DFT results

VZr2TiN4 in Cmmm by MACE-MPA-0 (machine-learned potential) → compression modulus 237 GPa
Sr2CdP2 in P3m1 by r2SCAN (remark: doubtful) → hole eff. mass (directional harmonic avg.) 0.585 m0
NaAgF2 in P21/m by LMBJ → calculated Eg 3.6 eV
cadmium metastannate in Cmcm by r²SCAN+rVV10 → electron effective mass m* 0.18 m0
YAgSn2S4 in P2/m, +1% uniaxial deformation along [001] by HSE06 → calculated Eg 1.2 eV
TaIr7 in Fm-3m by HSE06 → compression modulus 376 GPa
Al6N5P in P31m by PBEsol → elastic modulus C33 318.4 GPa, elastic modulus C44 87.34 GPa, polycrystalline Poisson's ratio ν (Hill average) 0.264, vL (polycrystal) 9.841 km/s, vt (polycrystal) 5.570 km/s, Debye temperature from elastic constants 811.9 K
Ba3La3AlGa2Si3 in C2 by r²SCAN+SOC → volume per atom 31 Å3/atom